Within r2SCAN+U, Cu₂CrO₅ (C2/c, no. 15) is found to have a density of 4.68 g/cm³ and an energy above competing phases of 46 meV/atom.
Fe₂GeO₅ (Cc, no. 9) was studied in DFT-r2SCAN, where its density equals 5.44 g/cm³ and its cohesive energy equals 5.11 eV/atom.
Within the RPA on formation and cohesion (on r2SCAN's orbitals), hexagonal perovskite BaNiO₃ is found to have a formation energy by the RPA of -1.89 eV per atom and a cohesive energy by the RPA of 4.57 eV per atom.
Within DFT-r2SCAN, Y4Ge (P21/c) is found to have an energy of formation of -0.45 eV per atom.
Within r2SCAN+rVV10, Zr₂CO₂ (R-3m, no. 166) is found to have a calculated least direct gap of 2.14 eV.
Fe₅S₈ (P4₃32, no. 212) was studied in r2SCAN+rVV10, where its energy of formation equals -0.43 eV per atom.
Within DFT-r2SCAN, NaMn2P2 (I4/mmm) is found to have a largest atomic moment of 3.41 μB, a magnetisation of 0.00 T, a size of the spin polarisation at Fermi level of 0.00 % and a lead of parallel spins over the best other order of -297 meV per magnetic atom.
monoclinic GaAlO3 (C2/m) was studied in DFT-r2SCAN, where its energy of formation equals -2.67 eV per atom.
Tl₂HgSnTe₄(1 1 0) surface (I-42m, no. 121) (same orientation, cut at a different position) was studied in r2SCAN+rVV10 (remark: may be polar), where its surface energy equals 0.49 J/m².
Within DFT-r2SCAN, Ti2CoPd5 (I4/mmm) is found to have a net moment of 0.08 μB per atom.
Y2Ti2Si3 (P21/m) was studied in DFT-r2SCAN, where its energy of formation equals -0.58 eV per atom.
Within DFT-r2SCAN, wolframite-type MnMoO₄ is found to have a largest atomic moment of 3.96 μB, a magnetisation of 0.00 T and a lead of parallel spins over the best other order of -35 meV per magnetic atom.